Simulation summary

Q: What does r2SCAN+rVV10 give for the band of the symmetric C-H stretch of CH3 bonded to Si (3 modes per cell) at the reacting site before the step O-H* + HfCl4 → O-HfCl3* + HCl on α-cristobalite SiO2(101) with 2.4 OSiMe3 and 2.4 OH per nm² (1.6 nm² cell) (remark: not checked against measurements; one of several forms of this termination)?
A: The infrared intensity per cell for polarization perpendicular to the surface is 4.1 km/mol.